First-principles data

| Crystal | System | Theory | Remark | Rigid-host harmonic ω_max of the guest [cm-1] | 2nd highest harmonic frequency of the guest (host atoms fixed) [cm-1] | 3rd highest harmonic frequency of the guest (host atoms fixed) [cm-1] | 4th highest harmonic vibrational wavenumber of the guest in the rigid glass [cm-1] | 5th highest harmonic vibrational wavenumber of the guest in the rigid glass [cm-1] |
|---|---|---|---|---|---|---|---|---|
| densified amorphous SiO2 | one N2 molecule, at one cell's bottleneck, in a ring of 8 Si and 8 O atoms, centred 1.95 Å from the nearest atom of the undisturbed glass, closest contact N to O 2.39 Å, at the transition state | r2SCAN+rVV10 | the glass is a bond-switching model | 2480 | 330 | 270 | 200 | 140 |